DFT results

Calculations on the reaction Mn(EtCp)2 → C14H17Mn* + H* (by C-H scission, on the surface's metal atoms; Mn(EtCp)2 = bis(ethylcyclopentadienyl)manganese) on clean TiN(100) surface (1.16 nm² periodic slab, gas held at 10 Pa) with transition-state theory on r2SCAN+rVV10 (remark: this method missed its lab check on sticking probabilities; crowded by its periodic images; the gas's spin state is unsure; with estimated vibrations) yield a log10 of the reaction probability per collision (250 °C) of 0.0.